DFT results

1. Bi2Mg2Ca [P-3m1]: r2SCAN meta-GGA heat of formation -0.7 eV atom⁻¹
2. strontium hydride chloride (SrHCl) [P4/nmm]: DD-r²SCANH with spin-orbit coupling energy by which the lowest direct gap exceeds the band gap with the DD-r2SCANH functional 0.00 eV
3. Cr3MnNaS6 [C2]: HSE06 hybrid DFT net magnetic moment μ 1.3 μB/atom
4. BaCaPb [Pnma]: DFT (PBE) mean atomic volume 40 A^3/atom
5. Ga2Ge2Se [I4_1/amd]: r2SCAN meta-GGA mean atomic volume 24 A^3/atom
6. UScO4 [Ibam]: r2SCAN meta-GGA mean atomic volume 12 A^3/atom
7. SrAlSiH [P3m1]: diffusion Monte Carlo on cohesion (with LDA's fixed nodes, against r²SCAN+rVV10) change in cohesive energy on going from DFT to diffusion QMC -0.24 eV atom⁻¹
8. FeCoCsO4 [P6_3]: r2SCAN meta-GGA ρ_calc 4.10 g/cc, energy relative to competing phases 11 meV/atom, atomisation energy per atom 4.60 eV atom⁻¹
9. CuPd2Ni [P4/nmm], double counting: fixed, kelvin: 600: PBEsol+DMFT at 600 K with a fixed double counting magnetic-ion character at the poorer band edge in DMFT, set to 0 if gapless or if a wide band determines the gap 0.0 %
10. CuCsTe [Cmcm]: r2SCAN meta-GGA mean atomic volume 41 A^3/atom
11. Be4PbO5 [P-42_1m]: r²SCAN+rVV10 rigidity modulus 61 GPa, modulus of elasticity in tension 141 GPa
12. Ga3Hf [I4/mmm]: DFT (PBE) ρ_calc 9.32 g/cc, energy relative to competing phases -27 meV/atom, atomisation energy per atom 3.95 eV atom⁻¹, density of states at the Fermi level 0.27 per eV per atom